PBEsol run on (101) surface of α-cristobalite SiO2 with 4.9 Q³ silanols/nm², band of the Si-O stretch of OH bonded to Si (mixed with the motion of the slab's own bonds; 2 modes per cell) at the reacting site before the step O-HfCl3* + NH3 → O-HfCl2(NH2)* + HCl (earlier: HfCl4 binds at O-H and loses Cl as HCl), supercell cross-section 1.6 nm² (remark: not checked against measurements) finished: integrated IR absorption intensity per cell, polarised along the surface normal = 3.9 km/mol
PBEsol run on hydrogen-covered silicon (110), band of the bend of GeH bonded to three Si (4 modes per cell) at the reacting site before the step H* + H* → H2(g) (at two top atoms that face each other across a trough (Ge-H and Ge-H)), supercell cross-section 1.3 nm² (remark: not checked against measurements) finished: integrated IR absorption intensity per cell, polarised along the surface normal = 1.4 km/mol
HSE06-D3(BJ) run on β-Si3N4(0001) with 6.0 OH/nm² and 6.0 NH/nm², band of the bend of OH bonded to Si (mixed with the antisymmetric Si-N stretch of NH bonded to two Si; Si-O stretch of OH bonded to Si; the higher in wavenumber of 2 such; one mode per cell) at the reacting site after the step O-H* + HfCl4 → O-HfCl3* + HCl, supercell cross-section 1.5 nm² (remark: not checked against measurements; the product may have lower forms) finished: integrated IR absorption intensity per cell, polarised along the surface normal = 2.5 km/mol
r²SCAN+rVV10 run on bare Mo(110), band of the umbrella of CH3 bonded to N (2 modes per cell) at the reacting site before the step NMe2* → NMe* + CH3* (earlier: NMe2 is adsorbed alone), 1.1 nm² cell (remark: not checked against measurements) finished: integrated IR absorption intensity per cell, polarised along the surface normal = 1.1 km/mol